Simulation summary

formula, space group, functional, energy separation ΔE to the next valence band [eV]
Cu2InAlTe4, I-42m, r2SCAN+rVV10, 0.00
Li2TlLaO4, I-42m, DFT-r2SCAN, 0.06
BaMgHF₃, Cmcm, DFT-r2SCAN, 1.21
ScIn(PO₄)₂, I4̄m2, DFT-r2SCAN, 0.16
C₁₀H₇BrClNO, P1̄, r2SCAN+rVV10, 0.24
FrRbTl2Cl8, I-4, r2SCAN+rVV10, 0.00
K₂PtI₂Br₄, I4/mmm, r2SCAN+rVV10, 0.00
Ba8P5H, I-4, r2SCAN+rVV10, 0.00
AgAl(SeO₃)₂, Pna2₁, DFT-r2SCAN, 0.00
Rb₄U₃SnO₁₂ (rubidium uranium tin oxide), Im3̄m, DFT-r2SCAN, 1.19
Cs₂NaTlI₄ (cesium sodium thallium iodide), P2/m, r2SCAN+rVV10, 0.57
BiCoS (bismuth cobalt sulfide), P2₁3, DFT-r2SCAN, 0.31
Bi5O7Br, Cmce, r2SCAN+rVV10, 0.00
Sr2PaScSb4, P2/m, r2SCAN+rVV10, 0.00
Cs₃ScCl₆ (cesium scandium chloride), C2/c, r2SCAN+rVV10, 0.00
Cs3La2AcS6, C2/m, r2SCAN+rVV10, 0.00
K₂CdHBr₅, Cmc2₁, r2SCAN+rVV10, 0.00
BaTi₂TeO₈, C2/m, DFT-r2SCAN, 0.16
Pt3P2S8, P-3m1, r2SCAN+rVV10, 0.00
K3Ag3Ta2S8, C2/c, r2SCAN+rVV10, 0.00
Sr₂In₃PaSe₆ (strontium indium protactinium selenide), C2/m, r2SCAN+rVV10, 0.40
Tl₂PbHgBr₄ (thallium lead mercury bromide), C2/m, r2SCAN+rVV10, 0.87
BaCaMgSbAs, Cmc2₁, r2SCAN+rVV10, 0.10
Ca₂BrCl₃, R3̄m, r2SCAN+rVV10, 0.25
Li₂ScInCl₆ (lithium scandium indium chloride), R3̄, r2SCAN+rVV10, 1.29
Pb2O3, Pnma, DFT-r2SCAN, 0.00
BaAgP, Cmcm, r2SCAN+rVV10, 1.12
Nd₂O₂(CN₂), P3̄m1, DFT-r2SCAN, 0.00
TbErAg₂S₄ (terbium erbium silver sulfide), Cmm2, DFT-r2SCAN, 0.45
CsAg2Br2Cl, Cmcm, r2SCAN+rVV10, 0.00
Ge(SH)₂S, Imm2, r2SCAN+rVV10, 0.39
CaAuScS₃ (calcium gold scandium sulfide), Cmcm, DFT-r2SCAN, 0.45